## monoclinic InRhO4 in P21/c, monoclinic
r2SCAN results
mass per unit volume: 6.726 g/cm^3
average nearest-neighbor distance: 1.961 Å
unit cell dimension a: 5.658 Å
length of lattice vector b: 4.725 Å
lattice parameter c: 5.497 Å
β angle of the conventional unit cell: 108.8 °

## Ni3Pd in I4/mmm
r2SCAN results
mass per unit volume: 9.991 g/cm^3
average nearest-neighbor distance: 2.550 Å
unit cell dimension a: 3.610 Å
lattice parameter c: 7.204 Å
avg. NN distance at the Ni site (12 neighbors): 2.551 Å